CaScB4 (P6/mmm), (11-20) surface, 6.3 Å film by r2SCAN => work function 2.9 eV
Zn4Mg5 (I4/mmm, tetragonal), (100) slab, t_film = 17.5 Å by HSE06 => work function 3.6 eV
Au8PdMg2 (C2/m, monoclinic), (110) slab, t_film = 3.9 Å by PBEsol => work function 4.7 eV
Pd2LuSi (Pnma, orthorhombic), (100) slab, t_film = 7.1 Å by r2SCAN => work function 4.6 eV
cadmium diiodide, tellurium on the iodine site in a sheet, substitution level 1/24 by PBEsol => work function 6.0 eV
MoIr (P4/mmm), (110) surface, 7.7 Å film by r2SCAN => work function 4.7 eV
GaRh2CaGe (I4mm, tetragonal), (100) slab, t_film = 10.4 Å by r2SCAN => work function 4.1 eV
ordered HfS1.6Se0.4, neutral selenium monovacancy in a sheet, 30 atoms per supercell by TASK (remark: doubtful) => work function 4.5 eV